{"compound": "GeBi2Te4", "system": "sheet", "method": "GGA-PBE", "remark": "doubtful", "EA [eV]": 4.92}
{"compound": "ordered As2S1.5Se1.5", "system": "2D sheet", "method": "SCAN", "EA [eV]": 4.89}
{"compound": "SbNbC2", "system": "2D sheet, uniaxial ΔL/L_0 = -2.4% along the in-plane direction orthogonal to a shortest lattice vector", "method": "GGA-PBEsol", "remark": "doubtful", "EA [eV]": 5.17}
{"compound": "Ge2PBr", "system": "2D sheet, +1.2% uniaxial strain along the shortest lattice vector", "method": "SCAN", "EA [eV]": 4.53}